With vdW-DF2, we obtain for silicon-site indium (5-fold site) in Zn4Ca2GeSi3 [C222] (substitution level 1/9) (remark: doubtful: it includes the strain energy of another functional's geometry) a substitution energy of 0.4 eV. With HISS+SOC, we obtain for iodine-site bromine in a sheet of thorium nitride iodide (ThNI) (25% Br substitution) a theoretical largest gap near EF of 4.315 eV and a theoretical gap between the highest occupied and lowest unoccupied levels of 4.315 eV. With GLLB-SC, we obtain for BiGaMg2N4 [Pmc2_1] a directionally averaged hole effective mass (harmonic mean) of 0.842 m0. With PBEsol, we obtain for Zn3Be2SSe4 [Imm2] a ΔHf of -0.7 eV/atom. With SOGGA, we obtain for Gd4Sb3 [I-43d] a density of states within about 0.4 eV of the Fermi energy of 2.611 states/eV per atom, a spin polarisation in the vicinity of the Fermi level of -72.68 % and a max. atomic spin moment ms of 6.963 Bohr magnetons. With r2SCAN, we obtain for a neutral Cs vacancy in CsLaIn2Br6 [R3] (40-atom cell, from the pure elements) a defect formation energy of 3.7 eV. Calculations on neutral interstitial lithium in CdYCsBr6 [P312] (vs. pure elements, 27 atoms/cell) with HSE06 (remark: doubtful: it includes the strain energy of another functional's geometry) yield a defect formation energy of 0.0 eV. Calculations on phosphorus-site germanium in Li5PS [P4/mmm] (substitution level 1/8) with DD-r²SCANH yield a theoretical gap between the highest occupied and lowest unoccupied levels of 0.000 eV. Calculations on the (11-20) face of zirconium(IV) nitride (Zr3N4) [R-3m] (film thickness 6.8 Å) with HSE06 yield an E_vac − E_CBM of 2.0 eV. Calculations on Ti substituting for Al in In4AlSb5 [I-4] (1 in 4) with optB88-vdW (remark: doubtful: it includes the strain energy of another functional's geometry) yield a substitution energy of 0.9 eV. Calculations on Y5La3Ge3Se5 [Cm] with PBEsol yield a ρ of 5.977 g/cc, an average nearest-neighbor distance ⟨dNN⟩ of 2.895 Å, a cell length a of 14.41 Å, a unit-cell edge length b of 8.350 Å, a unit-cell edge length c of 8.329 Å and a lattice angle β of the conventional cell of 125.2 degrees. With r²SCAN+D3(BJ), we obtain for W3TaS4Se4 [Pmm2] a density of states within about 0.4 eV of the Fermi energy of 0.268 states/eV per atom. With PBEsol, we obtain for zinc-site gallium (next to 10 Zn) in Zn11NiMg [P-1] (substitution level 1/22) a density of states within about 0.4 eV of the Fermi energy of 0.304 states/eV per atom. With r2SCAN, we obtain for the (010) surface of RuCo2Ni2Al5 [Amm2] (4.0 Å film) (remark: doubtful: it includes the strain energy of another functional's geometry) a surface energy σ of 2.2 J/m2. With rVV10, we obtain for TiSn2S4TeSe [Cm] a volume of 25 A^3/atom. Calculations on Hg substituting for In in NaAgIn2Te4 [I-42m] (1 in 8) with HSE06 yield a theoretical largest gap near EF of 0.969 eV and a theoretical gap between the highest occupied and lowest unoccupied levels of 0.000 eV. Experiment gives Nb3S4 (P63/m) a = 9.583, c = 3.376 Å (hexagonal). With PBEsol, we obtain for Nb3S4 [P6_3/m] a cell length a of 9.538 Å and a unit-cell edge length c of 3.341 Å. Calculations on the neutral zirconium self-interstitial in ordered Hf0.5Zr0.5C [P-3m1] (vs. pure elements, 36 atoms/cell) with vdW-DF-cx (remark: doubtful: it includes the strain energy of another functional's geometry) yield a defect formation energy of 8.7 eV. With r²SCAN+D3(BJ)-ATM, we obtain for the (11-20) face of Cu2MgSe2 [R-3m] (film thickness 3.9 Å) an E_vac − E_CBM of 3.4 eV. With HSE06, we obtain for the (100) face of ordered Si0.5Ge0.5 [C2] (hydrogen-terminated film, 7.9 Å thick) a distance between the slab's top and bottom atomic planes, not counting H of 7.158 Å and a minimum interatomic distance excluding H atoms of 2.337 Å. With r²SCAN+D3(BJ)-ATM, we obtain for a neutral missing carbon atom (next to 3 Hf and 3 Ta) in Ta2Hf5C7 [P-1] (28-site supercell) a density of states within about 0.4 eV of the Fermi energy of 0.205 states/eV per atom. With HSE06, we obtain for Ge substituting for Sb (site 2 of 2) in Al2PSb [R3m] (1 in 8) (remark: doubtful) a theoretical largest gap near EF of 0.726 eV, a net magnetic moment of the simulation cell (spin only) of 0.000 Bohr magnetons and a max. atomic spin moment ms of 0.000 Bohr magnetons. Calculations on Sc2InTlO4 [Cm] with HSE06 yield an energy of mixing ΔE_mix (reference states: TlScO2 and InScO2, both in space group Ima2) of -6.479 meV/atom. With HSE06, we obtain for carbon-site nitrogen in CoYC [P4_2/mmc] (substitution level 1/8) (remark: doubtful: it includes the strain energy of another functional's geometry) a substitution energy of -2.2 eV.